[r2SCAN+D3(BJ)] T-NbYO₄, [001] axis strained by +1.5%, remaining dimensions unchanged: static dielectric constant = 18
[r2SCAN meta-GGA] AuPtNb₂ [I4/mmm, No. 139]: E_f = -0.4 eV/atom